{"compound": "Ti6Al3C2N", "space_group": "Cm", "system": "+2.4% biaxial strain in the (010) plane", "method": "r2SCAN meta-GGA", "V/N [Å^3/atom]": 14.1}
{"compound": "Ba3Br2Cl4", "space_group": "Amm2", "method": "HSE06+BSE", "refractive index at λ = 589 nm from the Bethe–Salpeter equation": 1.992}
{"compound": "K3Ag2AuF6", "space_group": "C2/m", "method": "r²SCAN+D3(BJ)-ATM", "theoretical direct band gap [eV]": 2.940}
{"compound": "RbICl2 (rubidium dichloroiodate)", "space_group": "P63/mmc", "method": "r2SCAN meta-GGA", "V/N [Å^3/atom]": 47.1}